DFT results

r2SCAN+rVV10 predicts that Be2Si2P3As (P1, no. 1) (P1 chemical order, 58% hetero-pairs) (remark: doubtful: it includes the strain energy of another functional's geometry) has a total energy with respect to the C2-ordered phase of 42.16 meV/atom.